First-principles data

Q: What does r2SCAN give for ZrCuSn2 [P4/nmm]?
A: The net spin moment is 0.0 μ_B/atom.

Task: estimate the r²SCAN+rVV10 result for In₂NiY [Cmcm, no. 63].
Answer: bandwidth of hyperbolic dispersion 0.00 eV, C* (CIE L*C*h) 6, L* 76.8, a* (redness/greenness) -1, color coordinate b* 6 and minimum plasma energy over polarizations 3.21 eV

Q: What does PBEsol+DMFT at 600 K with no U on the anions, paramagnetic, at long wavelengths give for Fe2O3 [Ia-3]?
A: The n(ω→0) from DMFT is 1.92.
When Fe2O3 (hematite, R-3c) is measured, the refractive index is 3.04 (at 589.3 nm).

Q: What does HSEsol give for Cu2MgSiTe4 [I-42m]?
A: The average volume per atom is 27 Å^3/atom.

Q: What does r2SCAN give for the (100) surface of Sc2GeTe4 [C2/m] (remark: may be polar)?
A: The surface energy γ is 0.5 J m⁻².

Task: estimate the r2SCAN result for Pd₁₂Pr₂As₇ [P3̄, no. 147].
Answer: average volume per atom 17 Å^3/atom

Q: What does an independent-particle absorption spectrum (r²SCAN, shifted to HSE06's gap) give for GaBe₂CuSe₄ [I4̄2m, no. 121]?
A: The computed energy of the absorption threshold above the fundamental gap is 0.10 eV.

Task: estimate the r2SCAN result for MgSrCl₄ [I4₁/a, no. 88].
Answer: E_f -2.5 eV atom⁻¹

Q: What does Boltzmann equation in the hybrid HSE06 give for AlMg₂CuS₄ [I4̄2m, no. 121] (temperature: 300)?
A: The mean phonon thermal conductivity at 300 K from Boltzmann transport with the HSE06 hybrid functional is 5.23 W/(m·K), the HSE06 Boltzmann-transport lattice thermal conductivity κl along the poorest-conducting direction at 300 K is 5.06 W/(m·K), the ratio of κL along the most conductive direction to that along the least conductive at 300 K (Boltzmann transport, HSE06) is 1.10, the mean relative phonon linewidth at 300 K (BTE, HSE06) is 2.62 % and the relative coherence contribution to the lattice thermal conductivity at 300 K (BTE, HSE06) is 3.65 %.

Task: estimate the r²SCAN+DMFT at 600 K with a fixed double counting, paramagnetic, with an assumed rate for phonons result for Co₂₁Nd₅B₄ [P6/mmm, no. 191].
Answer: DMFT-calculated specific electrical resistance at 600 K 90 μΩ cm

Q: What does HSE06 give for Na3LaO3 [Pm-3m]?
A: The computed direct band gap is 2.32 eV, the theoretical density is 3.71 g/cm^3 and the energy relative to competing phases is 21 meV per atom.

Q: What does r2SCAN give for B2 BeCo?
A: The net spin moment is 0.2 μ_B/atom.

Task: estimate the r2SCAN result for SnTi₃O [Cmcm, no. 63].
Answer: bandwidth of hyperbolic dispersion 0.00 eV, C* (CIE L*C*h) 2, L* 77, a* (redness/greenness) 1, color coordinate b* 2 and minimum plasma energy over polarizations 2.51 eV

Task: estimate the PBEsol result for MoRu3 [P63/mmc].
Answer: logarithmically averaged phonon energy ħω_log 21.4 meV, London penetration depth λL in the clean limit 41 nm, clean-limit coherence length 74 nm, relative width of the superconducting gap distribution on the Fermi surface 46 % and λ⟨ω²⟩ 324 meV²

Task: estimate the HSE06 result for WLa₃O₇ [Pnma, no. 62].
Answer: static dielectric constant 26

Q: What does full matrix elements in PBEsol, on HSE06's bands give for chalcopyrite MgGeAs₂?
A: The electron mobility calculated with full electron–phonon matrix elements is 3700 cm²/(V s) and the hole mobility calculated with full matrix elements is 560 cm²/(V s).